We ran DFT (PBEsol) on Na2MgZrTe4 [P2/m] (remark: without LO-TO splitting) and found that its highest-frequency Γ mode without LO–TO splitting is 228 1/cm.

When Au$_{2}$Ge$_{2}$ScY [P3m1] is calculated with DFT (PBEsol) (remark: without LO-TO splitting), the highest-frequency Γ mode without LO–TO splitting is 234 1/cm.

We ran MACE-MPA-0 (machine-learned potential) on GaMn$_{2}$Ti [Fm-3m] (in the unit cell of WMn$_{2}$Ga) (remark: without LO-TO splitting) and found that its highest-frequency Γ mode without LO–TO splitting is 258 1/cm.

We ran DFT (PBEsol) on InPtTiZn [F-43m] (in the unit cell of TiNiZnIn) (remark: without LO-TO splitting) and found that its highest-frequency Γ mode without LO–TO splitting is 232 1/cm.

We ran r2SCAN+D3(BJ) on tetragonal NbO$_{4}$Y [I4$_{1}$/a] (remark: without LO-TO splitting) and found that its highest-frequency Γ mode without LO–TO splitting is 804 1/cm. When NbO4Y (M fergusonite (monoclinic), C2/c) is measured, the highest zone-centre phonon is 815 cm⁻¹ (powder, Raman-active modes only, Raman spectroscopy).

When Nb2WMoC4 [P3m1] is calculated with PET-OMat-S (machine-learned potential) (remark: without LO-TO splitting), the highest-frequency Γ mode without LO–TO splitting is 722 1/cm.

We ran DFT (PBEsol) on HfNa$_{2}$O$_{6}$Te [R-3] (remark: without LO-TO splitting) and found that its highest-frequency Γ mode without LO–TO splitting is 838 1/cm.

We ran DFT (PBEsol) on Cs3TlF4 [R3m] (+2% biaxial strain in the (0001) plane, other dimensions held) (remark: without LO-TO splitting) and found that its highest-frequency Γ mode without LO–TO splitting is 208 1/cm.